formula & space group & functional & result \\
\hline
Sc2GeSe4 & Fd-3m & the study of doping limits (r2SCAN+rVV10, against HSE06's band edges) & p-type doping limit relative to the valence band maximum -0.35 eV \\
tetragonal TiCu$_4$Te$_4$ & I$\bar{4}$2m & the study of doping limits (r2SCAN, against HSE06's band edges) & p-type doping limit relative to the valence band maximum 0.11 eV; E$_{CBM}$ − E$_{pin}$ for n-type doping 0.62 eV \\
orthorhombic InSmS$_3$ & Pnma & the study of doping limits (r2SCAN, against HSE06's band edges) & p-type doping limit relative to the valence band maximum 0.21 eV; E$_{CBM}$ − E$_{pin}$ for n-type doping 0.19 eV \\
orthorhombic ZrCuKTe$_3$ & Cmcm & the study of doping limits (r2SCAN+rVV10, against HSE06's band edges) & p-type doping limit relative to the valence band maximum -0.66 eV \\
orthorhombic WZr$_3$N$_6$ & Iba2 & the study of doping limits (r2SCAN, against HSE06's band edges) & p-type doping limit relative to the valence band maximum 1.43 eV; E$_{CBM}$ − E$_{pin}$ for n-type doping 0.97 eV; max(n-type doping limit below CBM, p-type doping limit above VBM) 1.43 eV \\
TaNbO4 & I41/a & the study of doping limits (r2SCAN, against HSE06's band edges) & p-type doping limit relative to the valence band maximum 0.91 eV \\
orthorhombic Al$_2$SiTe & Pna2$_1$ & the study of doping limits (r2SCAN, against HSE06's band edges) & p-type doping limit relative to the valence band maximum 0.36 eV; E$_{CBM}$ − E$_{pin}$ for n-type doping 0.22 eV \\
pyrochlore lutetium stannate & - & the study of doping limits (r2SCAN, against HSE06's band edges) & p-type doping limit relative to the valence band maximum 1.14 eV; E$_{CBM}$ − E$_{pin}$ for n-type doping 0.45 eV \\
monoclinic Ga$_5$As$_3$Te$_3$ & Pc & the study of doping limits (r2SCAN+rVV10, against HSE06's band edges) & p-type doping limit relative to the valence band maximum -0.38 eV; E$_{CBM}$ − E$_{pin}$ for n-type doping 0.09 eV \\
orthorhombic AlCdSbSe & I2$_1$2$_1$2$_1$ & the study of doping limits (r2SCAN, against HSE06's band edges) & p-type doping limit relative to the valence band maximum 0.64 eV; E$_{CBM}$ − E$_{pin}$ for n-type doping -0.04 eV \\
orthorhombic ZnMg$_2$O$_3$ & Immm & the study of doping limits (r2SCAN, against HSE06's band edges) & p-type doping limit relative to the valence band maximum 0.29 eV; E$_{CBM}$ − E$_{pin}$ for n-type doping 0.91 eV \\
kesterite ZnCu$_2$SiTe$_4$ & - & the study of doping limits (r2SCAN, against HSE06's band edges) & p-type doping limit relative to the valence band maximum -0.08 eV; E$_{CBM}$ − E$_{pin}$ for n-type doping 0.822 eV \\